Computed values

Calculations on the (101) surface of LaRhIn5 [P4/mmm] (ending in In over In and RhIn and, on the other side, ending in La over In) with r²SCAN yield a surface energy γ̄ (mean of top and bottom surfaces) of 1.01 J/m^2 and a tensile surface stress averaged over both faces and all in-plane directions of 1.3 N/m.
With r²SCAN, we obtain for the (111) surface of GdMg2 [Fd-3m] (ending in half a plane of Gd over Mg and, on the other side, ending in half a plane of Gd over 3 Mg) a surface energy γ̄ (mean of top and bottom surfaces) of 1.04 J/m^2 and a tensile surface stress averaged over both faces and all in-plane directions of 0.3 N/m.
Calculations on a (1 0 1)-oriented surface of tetragonal Zr4CN [No. 109] (outermost layer half a plane of N, subsurface Zr and Zr2N and, on the other side, outermost layer half a plane of N, subsurface Zr and Zr2C) with r²SCAN yield a surface energy γ̄ (mean of top and bottom surfaces) of 2.06 J/m^2 and a tensile surface stress averaged over both faces and all in-plane directions of 0.9 N/m.
With r²SCAN+rVV10, we obtain for a (0 1 1)-oriented surface of monoclinic HgC4N3H5Cl2 [No. 11] (outermost layer Cl (out of HCl2), subsurface Hg and, on the other side, outermost layer H, subsurface NH2, HCl (out of HCl2) and C3N) a surface energy γ̄ (mean of top and bottom surfaces) of 0.18 J/m^2 and a tensile surface stress averaged over both faces and all in-plane directions of 0.0 N/m.
With r²SCAN, we obtain for a (0 1 0)-oriented surface of triclinic BaV8O16 [No. 2] (outermost layer Ba, subsurface 2 O and, on the other side, outermost layer 2 O, subsurface 2 V) a surface energy γ̄ (mean of top and bottom surfaces) of 0.89 J/m^2 and a tensile surface stress averaged over both faces and all in-plane directions of -0.3 N/m.
Calculations on a (1 0 0)-oriented surface of orthorhombic EuAl2Ge [No. 62] (outermost layer Al, subsurface Al and, on the other side, outermost layer EuAl, subsurface Ge) with r²SCAN yield a surface energy γ̄ (mean of top and bottom surfaces) of 1.10 J/m^2 and a tensile surface stress averaged over both faces and all in-plane directions of 1.0 N/m.
Calculations on the (10-14) surface of Ba3Lu4O9 [R3] (ending in Lu over 2 O, BaO, Lu, O, O, Lu, BaO, 2 O, Lu and BaO and, on the other side, ending in BaO over Lu) with r²SCAN yield a surface energy γ̄ (mean of top and bottom surfaces) of 1.19 J/m^2 and a tensile surface stress averaged over both faces and all in-plane directions of 0.8 N/m.
With r²SCAN+rVV10, we obtain for a (1 0 -1)-oriented surface of monoclinic Bi4As3S [No. 6] (outermost layer 2 Bi, subsurface 2 As and, on the other side, outermost layer AsS, subsurface 2 Bi) a surface energy γ̄ (mean of top and bottom surfaces) of 0.43 J/m^2 and a tensile surface stress averaged over both faces and all in-plane directions of 0.9 N/m.
With r²SCAN, we obtain for a (11-20)-oriented surface of hexagonal Hf6PtAl2 [No. 189] (outermost layer 2 Hf, subsurface PtAl2 and, on the other side, outermost layer Hf, subsurface 2 Hf) a surface energy γ̄ (mean of top and bottom surfaces) of 2.12 J/m^2 and a tensile surface stress averaged over both faces and all in-plane directions of 1.1 N/m.
With r²SCAN, we obtain for a (0001)-oriented surface of hexagonal Ti6AlSi [No. 187] (outermost layer Ti3Al, subsurface Ti3Si and, on the other side, outermost layer Ti3Si, subsurface Ti3Al) a surface energy γ̄ (mean of top and bottom surfaces) of 2.12 J/m^2 and a tensile surface stress averaged over both faces and all in-plane directions of 1.7 N/m.
Calculations on a (1 1 0)-oriented surface of CuAl2-type Cr2B (outermost layer Cr, subsurface 2 B and, on the other side, outermost layer 2 Cr, subsurface Cr) with r²SCAN yield a surface energy γ̄ (mean of top and bottom surfaces) of 4.12 J/m^2 and a tensile surface stress averaged over both faces and all in-plane directions of 2.9 N/m.
With r²SCAN, we obtain for a (1 0 0)-oriented surface of orthorhombic MnFe4Si3 [No. 38] (outermost layer half a plane of Fe, subsurface Mn2FeSi3 and, on the other side, outermost layer half a plane of Fe, subsurface Fe3Si3) a surface energy γ̄ (mean of top and bottom surfaces) of 1.84 J/m^2 and a tensile surface stress averaged over both faces and all in-plane directions of 1.7 N/m.
With r²SCAN, we obtain for a (0001)-oriented surface of rhombohedral Ti5Al2C3 [No. 166] (outermost layer Ti, subsurface C and, on the other side, outermost layer Al, subsurface Ti and C) a surface energy γ̄ (mean of top and bottom surfaces) of 2.17 J/m^2 and a tensile surface stress averaged over both faces and all in-plane directions of 1.9 N/m.
Calculations on the (112) surface of Ba5InGa2 [I4/mcm] (ending in 2 Ba over Ba and, on the other side, ending in Ba over 2 Ba) with r²SCAN yield a surface energy γ̄ (mean of top and bottom surfaces) of 0.41 J/m^2 and a tensile surface stress averaged over both faces and all in-plane directions of 0.5 N/m.
With r²SCAN, we obtain for a (0 1 0)-oriented surface of orthorhombic Ti3GaN [No. 63] (outermost layer 2 Ga, subsurface 2 Ti and, on the other side, outermost layer 2 Ti, subsurface Ti) a surface energy γ̄ (mean of top and bottom surfaces) of 2.42 J/m^2 and a tensile surface stress averaged over both faces and all in-plane directions of 1.8 N/m.
Calculations on the (10-11) surface of Ti2FeNiSb2 [R3m] (ending in Fe over Ti and, on the other side, ending in Sb over Ti and Ni) with r²SCAN yield a surface energy γ̄ (mean of top and bottom surfaces) of 2.12 J/m^2 and a tensile surface stress averaged over both faces and all in-plane directions of 0.5 N/m.